Computed values

Compound & Space group & System & Theory & Remark & Result \\
\hline
V3Fe4 & I4/mmm & -1% biaxial strain in the (001) plane & PET-OMat-S (machine-learned potential) & - & elastic strain energy 2.263 meV atom⁻¹; half-trace of the in-plane stress tensor (compression negative) -2.977 GPa \\
SrCu$_{2}$GeS$_{4}$ & P3$_{2}$21 & [11$\bar{2}$0] axis strained by +4.5%, remaining dimensions unchanged & r2SCAN meta-GGA & - & elastic strain energy 12.42 meV atom⁻¹; tension-positive uniaxial stress 4.274 GPa \\
CBrN & Pmmn & +1.6% biaxial strain in the (010) plane, other dimensions held & rVV10 & - & elastic strain energy 1.674 meV atom⁻¹; half-trace of the in-plane stress tensor (compression negative) 0.731 GPa \\
Au$_{2}$AgIn$_{2}$Sn & R3m & (0001) plane strained biaxially by -2.4% & PET-MAD-S 1.6 (machine-learned potential) & - & elastic strain energy 6.873 meV atom⁻¹; half-trace of the in-plane stress tensor (compression negative) -1.992 GPa \\
Ba$_{2}$SiO$_{4}$ & P2$_{1}$/m & (100) plane strained biaxially by -3.6% & MACE-MPA-0+D3(BJ) (machine-learned potential) & - & elastic strain energy 13.04 meV atom⁻¹; half-trace of the in-plane stress tensor (compression negative) -3.292 GPa \\
HfTiZr$_{4}$Si$_{4}$ & P4/m & (001) plane strained biaxially by -2% & PET-OMat-S (machine-learned potential) & - & elastic strain energy 10.24 meV atom⁻¹; half-trace of the in-plane stress tensor (compression negative) -4.693 GPa \\
Ti4Mn2Rh4Au2Al3Ga & Fmm2 & -3% uniaxial strain along [010] & DFT (PBEsol) & doubtful & elastic strain energy 6.683 meV atom⁻¹ \\
Hg$_{5}$S$_{2}$Te$_{3}$ & I$\bar{4}$m2 & +2.25% [001]/[110] shear strain & PET-OMat-S (machine-learned potential) & - & elastic strain energy 0.858 meV atom⁻¹; τ$_{shear}$ 0.354 GPa \\
Cu2CoI4 & Fmm2 & +1.5% biaxial strain in the (001) plane & MACE-MPA-0 (machine-learned potential) & - & elastic strain energy 0.931 meV atom⁻¹; half-trace of the in-plane stress tensor (compression negative) 0.312 GPa \\
TiSn$_{3}$O$_{8}$ & Immm & (001) plane strained biaxially by +1% & MACE-MPA-0 (machine-learned potential) & - & elastic strain energy 3.349 meV atom⁻¹; half-trace of the in-plane stress tensor (compression negative) 4.341 GPa \\
FeCr$_{2}$S$_{4}$ & Fd$\bar{3}$m & uniaxial strain ε = -0.5% along [001] & PET-OMat-S (machine-learned potential) & - & elastic strain energy 0.117 meV atom⁻¹; tension-positive uniaxial stress -0.394 GPa \\
FeCo$_{8}$ & I4/mmm & uniaxial strain ε = +2% along [110] & SevenNet-l3i5 (machine-learned potential) & - & elastic strain energy 1.484 meV atom⁻¹; tension-positive uniaxial stress 2.278 GPa \\
NpH$_{3}$ & P$\bar{3}$m1 & (0001) plane strained biaxially by +2.4% & MACE-MPA-0 (machine-learned potential) & doubtful & elastic strain energy 7.917 meV atom⁻¹; half-trace of the in-plane stress tensor (compression negative) 5.105 GPa \\
AgCu$_{3}$ & C2/m & (001) plane strained biaxially by +1.2% & EAM (force field) & - & elastic strain energy 1.733 meV atom⁻¹; half-trace of the in-plane stress tensor (compression negative) 1.674 GPa \\
La$_{2}$Pd$_{4}$GaAl$_{3}$ & P$\bar{4}$m2 & uniaxial strain ε = -2.4% along [001] & HSE06 hybrid DFT & doubtful & elastic strain energy 2.777 meV atom⁻¹ \\
B2 PdIn & - & (111) plane strained biaxially by -1.5% & PET-OMAD-S (machine-learned potential) & - & elastic strain energy 5.258 meV atom⁻¹; half-trace of the in-plane stress tensor (compression negative) -3.303 GPa \\
Mg$_{2}$Hg$_{3}$Zn$_{2}$Te$_{7}$ & R3m & (10$\bar{1}$0) plane strained biaxially by -2.25% & r2SCAN meta-GGA & - & elastic strain energy 7.335 meV atom⁻¹; half-trace of the in-plane stress tensor (compression negative) -1.568 GPa \\
V$_{3}$PtB$_{4}$ & Pmmm & (001) plane strained biaxially by +1.5% & PET-OMAD-S (machine-learned potential) & - & elastic strain energy 5.956 meV atom⁻¹; half-trace of the in-plane stress tensor (compression negative) 6.341 GPa \\
Mg$_{3}$TiRh$_{4}$ & P4/mmm & uniaxial strain ε = +3.6% along [001] & r2SCAN-L & doubtful & elastic strain energy 6.329 meV atom⁻¹ \\
La$_{4}$NiO$_{8}$ & Cmmm & [001] axis strained by +1%, remaining dimensions unchanged & DFT (PBEsol) & - & elastic strain energy 0.723 meV atom⁻¹; tension-positive uniaxial stress 1.946 GPa \\
Pb$_{4}$SnSTe$_{4}$ & I4/mmm & uniaxial strain ε = -1.6% along [001] & DFT (PBEsol) & - & elastic strain energy 3.487 meV atom⁻¹; tension-positive uniaxial stress -2.256 GPa \\
Fe$_{5}$PtCoNi$_{3}$ & P4mm & (001) plane strained biaxially by -1.6% & MACE-MPA-0 (machine-learned potential) & - & elastic strain energy 3.308 meV atom⁻¹; half-trace of the in-plane stress tensor (compression negative) -2.859 GPa \\
Hg$_{3}$Zn$_{5}$S$_{6}$Te$_{2}$ & P3m1 & uniaxial strain ε = +0.5% along [0001] & Stillinger-Weber (force field) & - & elastic strain energy 0.166 meV atom⁻¹; tension-positive uniaxial stress 0.445 GPa \\
SnPb$_{4}$Se$_{5}$ & R$\bar{3}$m & uniaxial strain ε = -1.2% along [1$\bar{1}$00] & GFN1-xTB (tight binding) & - & elastic strain energy 0.684 meV atom⁻¹; tension-positive uniaxial stress -0.676 GPa \\